compound  symmetry  system  theory  remark  result
Bi2 Ge1 Rh3(100) surface  Cmc2$_1$  11.6 Å thick film  LDA  -  E$_{vac}$ − E$_F$ 4.6 eV
Ga1 Ru3 Ti2(110) surface  P4/mmm  8.6 Å thick film  PBEsol  -  theoretical E$_{gap}$ 0.0 eV
Al4 Ge2 Rh1 Y2(100) surface  I4/mmm  8.3 Å thick film  HSE06  -  theoretical E$_{gap}$ 0.0 eV
As1 Br6 K1 Li2(11$\bar{2}$0) surface  R$\bar{3}$  13.4 Å thick film  PBEsol  -  electron affinity (EA) 4.0 eV
Sb1 Sc2 Te1  R$\bar{3}$m  -  HISS  -  electronic DOS in a window of about ±0.4 eV centered on the Fermi energy 0.399 states/eV per atom
Mo2 Ru5 W1  Fmm2  -  rev-vdW-DF2  -  electronic DOS in a window of about ±0.4 eV centered on the Fermi energy 0.838 states/eV per atom
Ca4 Rh2 Zn3  C2/m  -  PBEsol  -  electronic DOS in a window of about ±0.2 eV centered on the Fermi energy 0.524 states/eV per atom
Mg5Ag2Zn  Pbam  Ni substituting for Zn, 1 in 4  HSE06  -  energy of substitution -0.2 eV
Cd1 Mg2 O4 Zn1(100) surface  I$\bar{4}$2m  7.1 Å thick film  vdW-DF2  -  ionization potential 6.5 eV
Na3ScF6  P21/c  (001) surface, 16.2 Å film  r²SCAN  -  ionization potential 7.9 eV
Ag1 Pt3 Ta1  Cm  -  r²SCAN  -  bulk modulus 229 GPa
Al2 Ga3 In1 P6  C222  neutral point defect Ga$_{Al}$, 24-atom supercell  HSE06  -  theoretical max. energy gap near E$_F$ 2.290 eV; theoretical energy gap between occupied and unoccupied states 2.290 eV
Ti2PdS6  P-1  sheet, 1 layer  HSE06+D3  -  theoretical minimum direct energy gap 1.396 eV
Pd2Si  P31m  Ca substituting for Pd (4-fold site), 1 in 18  HSE06  doubtful: it includes the strain energy of another functional's geometry  energy of substitution 2.3 eV
Cu1 Fe1 O3  R$\bar{3}$  -  r²SCAN  not the ground state  ΔE$_f$ -1.1 eV/atom
Mg1 Pt8  I4/mmm  -  HISS  -  theoretical E$_{gap}$ 0.0 eV
manganese ditelluride  P$\bar{3}$m1  substitutional vanadium on the Mn site, 1 out of 9  HSE06  doubtful: the k-mesh, or the interpolation on it, may be too coarse  total spin moment m$_s$ of the cell 27.25 μ_B
Be1 Mg1 P4 Si2  I$\bar{4}$  point defect Sb$_{Si}$ (site 2 of 2), 1 out of 10  PBE0  -  theoretical max. energy gap near E$_F$ 1.406 eV; theoretical energy gap between occupied and unoccupied states 0.189 eV; total spin moment m$_s$ of the cell 1 μ_B; largest single-site spin moment (m$_{max}$) 0.096 μ_B
Ga1 Hf6 P2(10$\bar{1}$0) surface  P$\bar{6}$2m  6.2 Å thick film  HISS  -  electronic DOS in a window of about ±0.2 eV centered on the Fermi energy 0.882 states/eV per atom
Ba2 La4 O2 Sb3  I4/mmm  -  PBEsol  without LO-TO splitting  highest phonon wavenumber at q = 0 (without LO–TO splitting) 277 cm-1
Al3 Ga1 Ge2 W3  C2  point defect Cd$_{Al}$ (next to 3 Ga, 2 Ge and 5 W), 1 out of 9  rev-vdW-DF2  -  electronic DOS in a window of about ±0.4 eV centered on the Fermi energy 0.317 states/eV per atom
ordered Hf$_{0.75}$Ti$_{0.25}$Al$_2$  R3m  point defect Zr$_{Hf}$ (next to 12 Al, 1 Hf and 3 Ti), 1 out of 12  HSE06  -  energy of substitution -0.3 eV
Ti5MnIr6  P2/m  -  MS-B86bl  not the ground state  electronic DOS in a window of about ±0.4 eV centered on the Fermi energy 0.639 states/eV per atom; spin polarization near the Fermi level -12.06 %; largest single-site spin moment (m$_{max}$) 3.798 μ_B
F6 Ni1 Sn2  P$\bar{3}$  nanosheet, 1L nanosheet  HSE06  -  electron effective mass 1.26 m0